DFT results

We ran ωB97M-V/SMD//B3LYP-D4 on the cleavage of the Si–N bond of Si(NH2)2-NH in cyclic Si(NH2)2NH(SiH2NH)2, a cluster model for silicon nitride, by aqueous OH⁻ (3 additional explicit water molecules, 1 M etchant, associative mechanism) (remark: this method missed its lab check; in ωB97M-V/SMD it lies below a neighboring minimum, so is no barrier from that side) and found that its Gibbs free energy of TS3 (H transfer) relative to the separated reactants at 25 °C is 62.3 kJ mol⁻¹.

We ran LC-ωPBE-D3(BJ)/SMD//B3LYP-D4 on aqueous-phase Si–C scission by HF in the Si(OH)3-CH2SiH3 cluster model of SiC or SiCO (3 extra explicit H2O, [etchant] = 1 M, dissociative mechanism) (remark: this method missed its lab check; no saddle was found, so a constrained structure stands in for it) and found that its Gibbs free energy of the third transition state (Si–F bond formation with 3 H transfers) relative to the separated reactants at 25 °C is 151.7 kJ mol⁻¹.

When the aqueous cleavage of the Si-N bond of Si(NH2)2F-NHSiH3 (a cluster model of silicon nitride) by H2O2 (keeping its O-O bond) (3 additional explicit water molecules, 1 M etchant, associative mechanism) is calculated with ωB97M-V/SMD//B3LYP-D4 (remark: this method missed its lab check; in ωB97M-V/SMD it lies below a neighboring minimum, so is no barrier from that side), the free energy of the third transition state (2 hydrogen transfers) relative to the isolated reactants at 25 °C is 45.8 kJ mol⁻¹, the Gibbs free energy of the fourth transition state (H transfer) relative to the separated reactants at 25 °C is -9.8 kJ mol⁻¹ and the Gibbs energy of the sixth transition state relative to the separated reactants (H transfer, 25 °C) is -11.0 kJ/mol.

We ran ωB97M-V/C-PCM//B3LYP-D4 on the aqueous cleavage of the Si-Si bond of Si(OSiH3)(SiH3)2-SiH3 (a cluster model of silicon under its native oxide) by water (3 further explicit waters, in pure water, associative path) (remark: this method missed its lab check; in ωB97M-V/SMD it lies below a neighboring minimum, so is no barrier from that side) and found that its free energy of the third transition state (3 hydrogen transfers) relative to the isolated reactants at 25 °C is 113.2 kJ mol⁻¹.

We ran PBE0-D3(BJ)/SMD//B3LYP-D4 on the HF-assisted Si(NHSiH3)2F-NHSiH3 + H2O reaction (aqueous Si–N cleavage, silicon nitride cluster model) (3 additional explicit water molecules, 1 M etchant, associative mechanism) (remark: this method missed its lab check) and found that its free energy at 25 °C of the third activated complex (cleavage of the Si-N bond) with the separated reactants taken as zero is 35.0 kJ mol⁻¹ and its ΔG(separated reactants → product complex) at 25 °C is -13.2 kJ mol⁻¹.

When the aqueous cleavage of the Ge-N bond of Ge(OH)3-NHGeH3 (a cluster model of germanium oxynitride) by F⁻ (3 additional explicit water molecules, 1 M etchant, associative mechanism) is calculated with r2SCAN-D4/SMD//B3LYP-D4 (remark: this method missed its lab check; in ωB97M-V/SMD it lies below a neighboring minimum, so is no barrier from that side), the Gibbs free energy of TS3 (H transfer) relative to the separated reactants at 25 °C is 24.2 kJ mol⁻¹.

We ran PBE0-D3(BJ)/SMD//B3LYP-D4 on the aqueous cleavage of the Si-N bond of Si(NH2)3-N(SiH3)2 (a cluster model of silicon nitride) by water (helped by NH3) (3 further explicit waters, etchant at 1 mol/L, associative path) (remark: this method missed its lab check; in ωB97M-V/SMD it lies below a neighboring minimum, so is no barrier from that side) and found that its free energy of the third transition state (2 hydrogen transfers) relative to the isolated reactants at 25 °C is 31.2 kJ mol⁻¹.

We ran LC-ωPBE-D3(BJ)/SMD//B3LYP-D4 on Si–H bond cleavage in the silicon cluster model SiH(SiH3)2-H by OH⁻ in aqueous solution (3 additional explicit water molecules, 1 M etchant, associative mechanism) (remark: this method missed its lab check; in ωB97M-V/SMD it lies below a neighboring minimum, so is no barrier from that side) and found that its Gibbs free energy of TS3 (H transfer) relative to the separated reactants at 25 °C is 63.0 kJ mol⁻¹.

When the aqueous cleavage of the Si-N bond of Si(OH)F2-NHSiH3 (a cluster model of silicon nitride) by HF (3 further explicit waters, etchant at 1 mol/L, associative path) is calculated with ωB97M-V/SMD//B3LYP-D4 (remark: this method missed its lab check; no saddle was found, so a constrained structure stands in for it), the free energy at 25 °C of the third activated complex (cleavage of the Si-N bond) with the separated reactants taken as zero is -5.4 kJ mol⁻¹.

When the aqueous cleavage of the Si-Si bond of SiH2F-SiH3 (a cluster model of silicon) by HF2⁻ (3 further explicit waters, etchant at 1 mol/L, associative path) is calculated with LC-ωPBE-D3(BJ)/SMD//B3LYP-D4 (remark: this method missed its lab check; in ωB97M-V/SMD it lies below a neighboring minimum, so is no barrier from that side), the relative Gibbs energy of TS3 at 25 °C (Si-F bond formation and H transfer, separated reactants = 0) is 82.5 kJ mol⁻¹ and the fourth transition-state free energy with respect to infinitely separated reactants (2 hydrogen transfers, 25 °C) is 56.7 kJ mol⁻¹.

When the cleavage of the Si–Ge bond by aqueous F⁻ in the Si(GeH3)F2-GeH3 cluster model of SiGe (3 additional explicit water molecules, 1 M etchant, associative mechanism) is calculated with PBE0-D3(BJ)/SMD//B3LYP-D4 (remark: this method missed its lab check; no saddle was found, so a constrained structure stands in for it; in ωB97M-V/SMD it lies below a neighboring minimum, so is no barrier from that side), the ΔG‡ for Si-O bond formation via TS3 measured from the separated reactants at 25 °C is 37.1 kJ mol⁻¹.

We ran ωB97M-V/C-PCM//B3LYP-D4 on H3O⁺-assisted hydrolysis of SiF3–OSi(OH)2F (a cluster mimicking SiO2) at the Si–O bond in water (3 additional explicit water molecules, 1 M etchant, associative mechanism) (remark: this method missed its lab check; in ωB97M-V/SMD it lies below a neighboring minimum, so is no barrier from that side; probably too high, as the hydronium must stay beside the bond) and found that its Gibbs free energy of TS3 (H transfer) relative to the separated reactants at 25 °C is 89.2 kJ mol⁻¹.

When Ta–O bond cleavage in TaO(OH)2-OTaO(OH)2 (a cluster model of Ta2O5) by H2PO4⁻ in aqueous solution (with 3 extra explicit water molecules and 1 M etchant, route where the new group first attaches to the metal) is calculated with LC-ωPBE-D3(BJ)/SMD//B3LYP-D4 (remark: this method missed its lab check; in ωB97M-V/SMD it lies below a neighboring minimum, so is no barrier from that side; includes the metal's uptake of water; the metal may hold too few waters; forms with a further bridge, which can be much lower, were left out), the free energy at 25 °C of the third activated complex (cleavage of the Ta-O bond) with the separated reactants taken as zero is -47.5 kJ mol⁻¹.

When the aqueous cleavage of the Si-O bond of Si(OSiH3)F2-OSiH3 (a cluster model of SiO2) by water (helped by ethylenediamine) (3 further explicit waters, etchant at 1 mol/L, associative path) is calculated with PBE0-D3(BJ)/SMD//B3LYP-D4 (remark: this method missed its lab check; in ωB97M-V/SMD it lies below a neighboring minimum, so is no barrier from that side), the Gibbs free energy of TS3 (H transfer) relative to the separated reactants at 25 °C is -19.8 kJ mol⁻¹.

When the Ge(OH)2F-SiH3 + H2O2 reaction in water (Ge–Si bond oxidation, cluster model of SiGe) (3 extra explicit H2O, [etchant] = 1 M, multistep oxidation pathway) is calculated with r2SCAN-D4/SMD//B3LYP-D4 (remark: this method missed its lab check; in ωB97M-V/SMD it lies below a neighboring minimum, so is no barrier from that side), the Gibbs free energy of TS3 (H transfer) relative to the separated reactants at 25 °C is -28.6 kJ mol⁻¹.

When hydrolysis of the Ge–O bond in the GeO2 cluster model GeCl2(OH)-OGeH3 by H2O in aqueous solution (associative reaction in pure water with 3 more waters included explicitly) is calculated with r2SCAN-D4/SMD//B3LYP-D4 (remark: this method missed its lab check; in ωB97M-V/SMD it lies below a neighboring minimum, so is no barrier from that side), the Gibbs free energy of TS3 (H transfer) relative to the separated reactants at 25 °C is 9.9 kJ mol⁻¹.